GeSn2N4 in P21/m was studied in PET-OMAD-S+D3(BJ) (machine-learned potential), where its ΔEf equals 0.03 eV per atom.

Au3Sn in Pm-3m was studied in PBEsol, where its ΔEf equals -0.03 eV per atom.